* bare W(110), surface W atom (bonded to 10 W, and to C of the adsorbate; level with the adsorbate-free surface's top heavy atom; one of 2 alike) beside the adsorbed product of the step CoCp2 → Co(C5H5)* + C5H5*, coverage 0.88 per nm²: RPBE ΔSCF on r2SCAN+rVV10 geometries (remark: its lab check passed, but had no case like this; the product may have lower forms) binding energy of the W 4f7/2 photoemission line (zero at the Fermi level, calibrated using one measured line) 31.11 eV, tungsten 4f7/2 core-electron binding energy shift (ΔCEBE) from the same level in the substrate -0.28 eV